{"formula": "baddeleyite-type hafnium oxide", "case": "O-site N paired with Hf-site Ta", "xc": "r2SCAN meta-GGA", "remark": "the host may rearrange around N_O–Ta_Hf(+5)", "binding energy E_b ((N_O-Ta_Hf)[5+] from N_O[4+] + Ta_Hf[1+], positive = bound) [eV]": -0.94}